Computed values

| Formula | Symmetry | Method | Result |
|---|---|---|---|
| MgAu5Bi | P4/mmm | r2SCAN meta-GGA | 5d-projected local density of states at the Fermi level per eV per gold atom 0.080; 6s-projected local density of states at the Fermi level per eV per bismuth atom 0.016; 6p-projected local density of states at the Fermi level per eV per bismuth atom 0.59 |
| Ca2MgRh4Sb3 | P-4m2 | r2SCAN meta-GGA | 3d-projected local density of states at the Fermi level per eV per calcium atom 0.39; 4d-projected local density of states at the Fermi level per eV per rhodium atom 0.60; 5s-projected local density of states at the Fermi level per eV per antimony atom 0.029; 5p-projected local density of states at the Fermi level per eV per antimony atom 0.57 |
| Y₃GeS₂ | Immm | r2SCAN meta-GGA | 4d-projected local density of states at the Fermi level per eV per yttrium atom 0.40; 4s-projected local density of states at the Fermi level per eV per germanium atom 0.003; 4p-projected local density of states at the Fermi level per eV per germanium atom 0.14; 3p-projected local density of states at the Fermi level per eV per sulfur atom 0.053 |
| CaZn₂Ge₂ | C2/m | r2SCAN meta-GGA | 3d-projected local density of states at the Fermi level per eV per calcium atom 0.086; 3d-projected local density of states at the Fermi level per eV per zinc atom 0.006; 4s-projected local density of states at the Fermi level per eV per germanium atom 0.034; 4p-projected local density of states at the Fermi level per eV per germanium atom 0.12 |
| La₄Bi₂AsSe | P2/m | r2SCAN+rVV10 | 5d-projected local density of states at the Fermi level per eV per lanthanum atom 0.45; 4f-projected local density of states at the Fermi level per eV per lanthanum atom 0.073; 6s-projected local density of states at the Fermi level per eV per bismuth atom 0.001; 6p-projected local density of states at the Fermi level per eV per bismuth atom 0.091; 4s-projected local density of states at the Fermi level per eV per arsenic atom 0.002; 4p-projected local density of states at the Fermi level per eV per arsenic atom 0.062 |
| Y₂MgCu₃ | P-3m1 | r2SCAN meta-GGA | 4d-projected local density of states at the Fermi level per eV per yttrium atom 1.08; 3d-projected local density of states at the Fermi level per eV per copper atom 0.10 |
| ErAuAl | Pnma | r2SCAN meta-GGA | 5d-projected local density of states at the Fermi level per eV per erbium atom 0.75; 5d-projected local density of states at the Fermi level per eV per gold atom 0.080; 3p-projected local density of states at the Fermi level per eV per aluminum atom 0.40 |
| SrCu₄Si₂ | I4/mcm | r2SCAN meta-GGA | 4d-projected local density of states at the Fermi level per eV per strontium atom 0.32; 3d-projected local density of states at the Fermi level per eV per copper atom 0.12; 3p-projected local density of states at the Fermi level per eV per silicon atom 0.45 |